Co₃Pt₄Ni (space group I4/mmm); HSE (remark: doubtful: the run may have ended in a false, metastable or unconverged electronic or spin state); density of states within about 0.2 eV of the Fermi energy: 0.383 states/eV per atom; electron spin polarization in an energy window around EF: -46.40 %; maximum local spin moment: 2.441 μB